Simulation summary

Calculations on an isolated pair of neutral Re and Hg atoms (lowest electronic state found, head-on collision, by centre-of-mass energy) with scalar-relativistic r2SCAN (remark: not checked against measurements; lacks spin-orbit coupling, which matters here) yield a closest-approach distance at 1 eV of 2.325 Å, a closest-approach distance at 3 eV of 2.118 Å, a closest-approach distance at 10 eV of 1.847 Å, a closest-approach distance at 30 eV of 1.572 Å and a closest-approach distance at 100 eV of 1.272 Å.